Simulation summary

ScTaO4 (Pc, #7), (010)-plane biaxial strain: -2% / r2SCAN / theoretical energy gap 3.6 eV
ordered Hf0.25Zr0.25Ti0.5O2 (C222, #21), under uniaxial strain of +3% in the [010] direction / HSE06 / theoretical energy gap 3.9 eV
InGa4AlP6 (P3m1, #156) / PBE / theoretical energy gap 0.9 eV
VReSe2S2, sheet, -0.5% uniaxial strain in its plane, at right angles to a shortest lattice vector / PBEsol / theoretical energy gap 1.1 eV
PbZnSSe (P3m1), +1.5% uniaxial strain along [0001] / HSE06@PBE / theoretical energy gap 0.9 eV
double perovskite Sr2MgWO6 (I4/m, #87) / PBE0@PBE / theoretical energy gap 5.6 eV [experimental value: optical gap 3.6 eV (onset of absorption, approximate)]
Cs5Sr2As3 (I4/mmm), +1.5% biaxial strain in the (100) plane / r²SCANh / theoretical energy gap 0.7 eV
Cs2MoNaF6 (Fm-3m, #225) / HSE06 / theoretical energy gap 4.5 eV